Computed values

Calculations on YScGa2O4Se2 (I4mm) with TASK yield a calculated band gap of 2.2 eV.